First-principles data

[r2SCAN] Co substituting for Si at the coincidence interface of Si-terminated CoSi2(111) with N-terminated wurtzite AlN(000-1), substituting for Si 3.4 Å from the interface plane, one antisite atom per 1.10 nm², matched at 9:13 surface cells, rotated by 13.9°, AlN strained by 0.7% and 0.7% (remark: not checked against measurements; an idealized interface, with no sites tried inside the AlN; the antisite atom relaxes over 1 Å off that site): segregation energy from a substitutional site in bulk CoSi2 (negative if bound) = -0.46 eV
[scalar-relativistic Hartree-Fock] isolated neutral S–Tl diatomic system, energies in the center-of-mass system, classical scattering by the repulsive branch of the lowest state identified (remark: not checked against measurements): momentum-transfer cross section (at 100 eV) = 4.41 Å², momentum-transfer cross section (at 300 eV) = 2.71 Å², momentum-transfer cross section (at 1000 eV) = 1.47 Å², momentum-transfer cross section (at 3000 eV) = 0.745 Å²
[LAK ΔSCF on r2SCAN geometries] a-InGaZnO (In:Ga:Zn = 1:2:1), Ga atom (with a share of the trapped electrons; neighbours O at 1.85, 1.92 and 1.97 Å; nearest metal Zn at 2.44 Å; 1.44 Å from the defect) at an O vacancy holding one H (charge -1; as H on metal; the missing O was bonded to 3 Ga; nearest metals Ga at 1.4 Å, Zn at 2.0 Å, Ga at 2.3 Å, Zn at 3.0 Å and Ga at 3.2 Å) (remark: not checked against measurements; a learned potential made the glass; metals trap two of the electrons, and in HSE06 such forms are almost never as stable as charge +1; without the cell's charged background, about 0.2 eV higher per unit of positive charge): core-level Ga 2p binding-energy shift (relative to its element's mean in the defect-free film) = -0.59 eV
[LAK on r2SCAN geometries] amorphous indium gallium oxide with an atomic In:Ga ratio of 1:2, In atom (bonded to 5 O and 1 H; to 6 O without the defect; 1.87 Å from the defect) at interstitial H (charge -1; as H on metal; nearest metals Ga at 1.8 Å, In at 1.9 Å, In at 2.7 Å, Ga at 2.9 Å and Ga at 3.4 Å) (remark: such values missed their lab check, which had only other elements; a learned potential made the glass; usually not the lowest form at this charge): quadrupole coupling C_Q of ¹¹⁵In = -131 MHz
[rev-vdW-DF2] the reaction CH3C(CH2)CH3* + O* → CH3C(CH2)CH2* + OH* on Mo(321): C-H distance in the transition state (breaking bond) = 1.50 Å, H-O distance in the transition state (forming bond) = 1.26 Å, magnitude of the transition state's imaginary frequency (rigid slab) = 1470 cm-1, net Bader charge on the adsorbate in the transition state = -1.55 e, zero-point correction to the forward barrier = -0.17 eV
[RPBE] a single Au adatom on Au(100) (remark: the same calculation in r2SCAN+rVV10 missed its lab check on metal adatoms): adsorption energy from the free atom (negative if bound) = -2.295 eV
[r2SCAN] amorphous Ga-Zn oxide (Ga:Zn = 5:1), Zn atom (bonded to 5 O; 3.56 Å from the defect) at an O vacancy (charge 0; the missing O was bonded to 2 Ga and 2 Zn; nearest metals Ga at 1.5 Å, Ga at 1.7 Å, Zn at 2.5 Å, Zn at 2.6 Å and Ga at 3.3 Å) (remark: not checked against measurements; a learned potential made the glass; with the core hole its sign may differ): initial-state Zn 1s binding-energy shift (relative to its element's mean in the defect-free film) = 0.00 eV, initial-state Zn 1s binding-energy shift (relative to the same atom without the defect) = -0.10 eV
[r2SCAN+rVV10] wurtzite ZnO with Be on 33.3% of the cation sites, stress-free, one quasi-random Zn32Be16O48 cell: mean Bader charge of Zn = 1.29 e, mean Bader charge of Be = 1.76 e, mean Bader charge of O = -1.45 e
[r2SCAN-D4/SMD//B3LYP-D4 with no outer waters] formation of [Fe(C₃H₄N₂)(H₂O)₅]³⁺ from [Fe(H₂O)₆]³⁺ and C₃H₄N₂ in water with loss of H₂O, ligand, in any protonation state: pyrazole (remark: the same calculation in ωB97M-V/SMD missed its lab check; the method's mean absolute error on like measurements is 8.8 log units): log10 of the binding constant at 25 °C = 4.3
[RPBE//r2SCAN+rVV10] Ir(111) surface with an adatom, reaction Ir* + HCOOH(g) → Ir(HCOO)(g) + 0.5 H2(g) at the added Ir atom (originally bonded to 3 Ir), A = 1.59 nm² per surface cell (remark: not checked against measurements; another spin state is close in energy; its electronic state is in doubt): overall reaction energy per atom removed = 4.22 eV
[r2SCAN] In2O3 (Ia-3) with H on 2.08% of the O sites (9.5×10²⁰ cm⁻³), periodic array of neutral dopants, at the undoped r2SCAN lattice, no spin-orbit coupling (remark: not checked against measurements): Fermi level above the conduction band edge (undoped host with as many electrons in jellium) = 1.212 eV
[r2SCAN+rVV10] freestanding (101)-oriented Hf₀.₅Zr₀.₅O₂ thin film 4 cation layers thick, cut from the ferroelectric orthorhombic Pca2_1 phase, polar c axis, layer-by-layer Hf/Zr ordering, OH⁻ and H⁺ adsorbed on the positive and negative faces respectively, each at 1 per 37 Å² (remark: not checked against measurements): spacing between cation layers 1 and 2 (counted from the polarization's positive face) = 1.596 Å, spacing between cation layers 2 and 3 (counted from the polarization's positive face) = 1.976 Å, spacing between cation layers 3 and 4 (counted from the polarization's positive face) = 1.563 Å